Calculated properties

With r2SCAN+rVV10, we obtain for Cs2MnF8 [Pnma, No. 62] (remark: the magnetic order is undecided) a largest atomic moment of 1.32 μB, a magnetisation of 0.06 T and a lead of parallel spins over the best other order of 0.0 meV per magnetic atom.

Calculations on the CaGa10O16 (11-20) surface [R3m, No. 160] with r²SCAN yield a surface energy of 1.3 J/m².

With r²SCAN, we obtain for Mn3CoSi [P2_13, No. 198] a bulk modulus of 131 GPa.

With r2SCAN+U, we obtain for the MgNi4O8 (0001) surface [R-3m, No. 166] an adsorption energy of H on an anion of -1.68 eV.